First-principles data

cubic Cd3Pd (space group Pm-3m, no. 221) (on the lattice of PdAu3) was studied in DFT-PBE (remark: doubtful), where its electronic density of states near the Fermi level (within about 0.2 eV) equals 0.295 states/eV per atom.